Calculated properties

a slab model of the tetragonal ZrO2 (101) surface (P42/nmc, free-standing, 5 cation layers) (hkl in the 3.6 × 3.6 × 5.2 Å cell setting, 5 H2O/45 Å² adsorbed on each face) was studied in one-shot HSE06 on r2SCAN+rVV10 orbitals and geometries (remark: not checked against measurements; some molecules are loosely bound and turn easily; sensitive to the arrangement of H; the k-mesh can miss a band edge), where its ionisation energy (face with the higher vacuum level) equals 7.37 eV, its ionisation energy (face with the lower vacuum level) equals 6.16 eV, its electron affinity (face with the higher vacuum level) equals 1.84 eV, its electron affinity (face with the lower vacuum level) equals 0.63 eV and its computed band gap (counting any surface states) equals 5.53 eV. a vacuum-separated HfO2 (010) slab containing 6 cation layers and constructed from the monoclinic structure (space group P21/c) (NH3 uptake: 1 per 26 Å² per face) was studied in r2SCAN+rVV10 (remark: not checked against measurements; sensitive to the arrangement of H; the k-mesh can miss a band edge), where its ionisation energy (mean of both faces) equals 6.28 eV, its electron affinity (mean of both faces) equals 1.92 eV and its computed band gap (counting any surface states) equals 4.36 eV. an isolated slab with 3 metal-atom layers built from bulk ferroelectric Pca21 Hf0.5Zr0.5O2 in the (001) orientation (Ps along c, interleaved Hf and Zr atomic layers, each surface carrying 2 H2O and the positive one donating 1 H⁺ to the negative one, counts per 26 Å² cell) was studied in HSE06 on r2SCAN+rVV10 geometries (remark: this method missed its lab check; sensitive to the arrangement of H; the k-mesh can miss a band edge), where its ionisation energy (from the bulk band edge, polarization's positive face) equals 6.90 eV and its ionisation energy (from the bulk band edge, polarization's negative face) equals 6.39 eV. an unsupported (001) slab of rutile TiO2 (space group P42/mnm) containing 10 cation layers (2×2 slab model with a 84 Å² cross section, 2 NH3 added to each of its two faces) was studied in one-shot HSE06 on r2SCAN+rVV10 orbitals and geometries (remark: this method missed its lab check; sensitive to the arrangement of H; the k-mesh can miss a band edge), where its ionisation energy (from the bulk band edge, mean of both faces) equals 6.04 eV.